Simulation summary

Formula & Space group & Functional & Remark & Magnetization M [Bohr magnetons per atom] \\
\hline
Hg₂CdTe₂Se & Imm2 & r2SCANh & - & 0.00 \\
FeCoSi & Pnma & r2SCAN meta-GGA & - & 1.14 \\
HgP₄ & P3̄m1 & r2SCAN+D4 & - & 0.00 \\
Fe4GaAl3 & P4/mmm & r2SCAN meta-GGA & - & 0.00 \\
HgAs₂ & P3̄m1 & r2SCAN+rVV10 & - & 0.00 \\
TiTaCu & P4/nmm & r2SCAN meta-GGA & - & 0.00 \\
gallium antimonate & Cmmm & r2SCAN meta-GGA & - & 0.00 \\
SmGd3Al4O12 & Pm & r2SCAN meta-GGA & 4f moments left out; the magnetic order is undecided & 0.35 \\
DyCuOSe & P4/nmm & r2SCAN+rVV10 & 4f moments left out & 0.00 \\
BaWN₃ & P2₁/c & HSE06+D3 & - & 0.00 \\
silicon monoselenide & R3m & r2SCAN+D4 & - & 0.00 \\
Pd2GaTe & Pmmn & r2SCAN meta-GGA & - & 0.00 \\
perovskite strontium hafnium sulfide & Pnma & r2SCAN+rVV10 & - & 0.00 \\
magnesium hafnate & R3̄ & r2SCAN meta-GGA & - & 0.00 \\
NiTi4S8 & C2/m & r2SCAN meta-GGA & - & 0.00 \\
Nb3AsTe3 & P63/m & r2SCAN+rVV10 & - & 0.00 \\
Sc₃S & Cmcm & r2SCAN meta-GGA & the magnetic order is undecided & 0.00 \\
Sr₅As₃Cl & P6₃/mcm & r2SCAN+rVV10 & - & 0.00 \\
Hf₃BN₂ & Cmcm & r2SCAN meta-GGA & - & 0.00 \\
NdScSi & I4/mmm & r2SCAN meta-GGA & 4f moments left out & 0.33 \\
Hf₉Mo₄Fe & P6₃/mmc & r2SCAN meta-GGA & the magnetic order is undecided & 0.08 \\
SrZn₂(AsO₄)₂ & P2₁/c & HSE06 hybrid DFT & - & 0.00 \\
CaCoF₆ & R3̄ & r2SCAN+U & the magnetic order is undecided & 0.12 \\
Y2NiZnSi2 & P-6m2 & r2SCAN meta-GGA & - & 0.00 \\
Sr₂PtZn₃ & Cm & r2SCAN meta-GGA & - & 0.00 \\
Pt₂AsSe & P6̄m2 & r2SCAN+rVV10 & - & 0.00 \\
MgMn₂Rh₂O₈ & Imm2 & r2SCAN+U & the magnetic order is undecided & 0.00 \\
RbLaS₂ & R3̄m & r2SCAN meta-GGA & - & 0.00 \\
V₃Mo & Fm3̄m & r2SCAN meta-GGA & - & 0.00 \\
VMo₂O₆ & P4₂/mnm & r2SCAN+rVV10 & - & 0.00 \\
SrPd & Pm3̄m & r2SCAN+rVV10 & - & 0.00 \\
CeOs₄B₄ & P4₂/n & r2SCAN meta-GGA & - & 0.00 \\